Calculations on one added water molecule (whole or as two hydroxyls) in amorphous Ga-Zn oxide (Ga:Zn = 1:2) (at a site beside a void where it rests at charge 0 as two hydroxyls, with O bonded to Ga at 1.92 Å, Zn at 2.13 Å, Zn at 2.16 Å, and O bonded to Ga at 1.86 Å, Zn at 2.16 Å) with HISS (remark: a learned potential made the glass; not checked against measurements, and a related check on crystals missed; one site in one model) yield an E(2 OH) − E(intact molecule) of -0.10 eV.
Calculations on an O atom (bonded to 2 In and 1 Ga at 1.90 to 2.16 Å) in amorphous 5:1:6 indium-gallium-zinc oxide (defect-free, quenched sample 4) with r2SCAN with semicore states (remark: such values missed their lab check; a learned potential made the glass) yield a C_Q(¹⁷O) of 3.98 MHz.
Calculations on monoclinic HfO₂ (P21/c) alloyed with Ti at 9.38% of the metal sites (stress-free, one quasi-random Hf29Ti3O64 cell) with r2SCAN+rVV10 yield a monoclinic angle β of 99.3 degrees and a cell volume per cation of 33.82 Å³.
Calculations on Ca-doped polar orthorhombic ZrO₂ (Pca2₁) with Ca on 3.12% of cation sites and charge-compensating vacancies on 1.56% of O sites (clamped to the polar phase's (001) plane at -3% biaxial strain, in its own lowest orientation, one quasi-random Zr31CaO63 cell) with r2SCAN+rVV10 (remark: not checked against measurements) yield a minimum pseudocubic lattice parameter of 4.913 Å, an intermediate axis length of the pseudocubic unit cell of 5.115 Å and a length of the longest pseudocubic cell edge of 5.334 Å.
With PBE0-D3(BJ)//ωB97X-D3(BJ), we obtain for the gas-phase ion-pair formation e⁻ + GaMe2(GeH3) → GaMe(GeH3)⁺ + CH3⁻ + e⁻ (remark: not checked against measurements) a 0 K thermochemical limit for the reaction of 9.17 eV.
Calculations on the aqueous half-reaction [MoCl4(H2O)2] + e⁻ ⇌ [MoCl4(H2O)2]⁻ with r2SCAN-D4/SMD//B3LYP-D4 with no outer waters and a literature proton hydration energy (remark: the same calculation in ωB97M-V/SMD missed its lab check; the method's mean absolute error on like measurements is 0.26 V) yield a standard redox potential (vs. SHE) of 0.44 V.
With HSE06 on r2SCAN geometries, we obtain for an O atom (neighbours Zn at 1.95 Å (which has 3 O), Zn at 1.98 Å (4 O), Zn at 2.10 Å (3 O), In at 2.22 Å (6 O), Zn at 2.41 Å (4 O); 2.23 Å from the defect) at an O vacancy holding one H (charge -1; as H on metal; the missing O was bonded to 4 Zn; nearest metals Zn at 1.3 Å, Zn at 1.7 Å, Zn at 1.7 Å, Zn at 2.8 Å and In at 3.3 Å) in amorphous In-Zn-O with In:Zn = 1:3 (remark: such values missed their lab check; a learned potential made the glass; it may ionize in a larger cell; metals trap two of the electrons, and in HSE06 such forms are almost never as stable as charge +1; includes a lasting rearrangement of the glass; the sign means little, as η is near 1) a C_Q(¹⁷O) of -1.94 MHz and an EFG asymmetry parameter η of 0.91.
Calculations on the transformation of surface-bound Ta(NH)I₄ into surface-bound Ta(HI)NI₃ on the nitrogen-terminated (101̄1) face of epsilon-TaN with harmonic transition-state theory on r2SCAN+rVV10//rev-vdW-DF2 (remark: the same calculation in rev-vdW-DF2 missed its lab check on barriers; probably too high; only an estimate, as no saddle converged) yield a log10 k_fwd (s⁻¹) at 200 °C of -10.0, a log10 k_fwd (s⁻¹) at 300 °C of -5.8 and a log10 k_fwd (s⁻¹) at 400 °C of -2.8.
With RPBE//rev-vdW-DF2, we obtain for N₂(ads) → 2 N(ads) on Ru(101̄5) an activation barrier relative to the adsorbed reactant of 0.56 eV and a transition-state energy relative to the gas-phase reactant of 0.43 eV.
Calculations on a Zn atom (bonded to 4 O; 3.30 Å from the defect) at an O vacancy holding one H (charge -1; as H on metal; the missing O was bonded to 1 Ga and 3 Zn; nearest metals Ga at 1.7 Å, Zn at 1.8 Å, Zn at 2.1 Å, Ga at 3.7 Å and In at 3.7 Å) in a-InGaZnO₄ at a low density of 4.75 g/cm³ with r²SCAN (remark: such values missed their lab check; a learned potential made the glass; it may ionize in a larger cell; metals trap two of the electrons, and in HSE06 such forms are almost never as stable as charge +1) yield a nuclear quadrupole coupling constant C_Q of ⁶⁷Zn of 26.9 MHz and an EFG asymmetry parameter η of 0.17.
With r2SCAN+rVV10 with PBEsol's Born charges and ε∞, we obtain for Zr-doped CaTiO₃ perovskite (7 Zr replacing Ti per 8 f.u.) (one quasi-random cell, stress-free, space group P-1, pseudocubic axes a ≤ b ≤ c, single domain at 0 K and fixed strain) (remark: not checked against measurements; r2SCAN+rVV10 overestimates undoped CaTiO3's permittivity) an effective dielectric constant along the a axis over a ±1 MV/cm field range of 71.2, an induced polarization P_ind (1 MV/cm, E ∥ a) of 6.21 μC/cm² and an energy storage density at 1 MV/cm along the a axis of 2.96 J/cm³.
With PBE0-D3(BJ)/SMD//B3LYP-D4, we obtain for silicon nitride Si-N scission by HF₂⁻ with NH₄⁺ (aqueous, cluster model SiF₃-NHSiH₃) (3 further explicit waters, etchant at 1 mol/L, its parts already together, associative path) (remark: this method missed its lab check; the vibrations don't confirm a saddle) an activation free energy from the separated reactants to the first transition state (Si–F bond formation) at 25 °C of 27.6 kJ mol⁻¹.